Task: estimate the HSE06 hybrid DFT result for orthorhombic MgZnO2(100) surface in Pmma (19.1-Å-thick slab).
Answer: surface energy per unit area 0.83 J m⁻²

Task: estimate the PET-OMAD-S (machine-learned potential) result for a neutral vacancy on the magnesium sublattice (next to 6 Mg and 8 Rh) in rhombohedral Mg3TiRh4 in R-3m (vs. pure elements, 32 atoms/cell).
Answer: energy of formation 3.23 eV

Task: estimate the SevenNet-0 (machine-learned potential) result for trigonal Cs2KI3 in P-3m1.
Answer: volume 54.8 A^3/atom

Q: What does r2SCAN meta-GGA give for rhombohedral Pd3NiGa4 in R3?
A: The lattice parameter along the a axis is 6.876 Å and the lattice parameter c is 8.304 Å.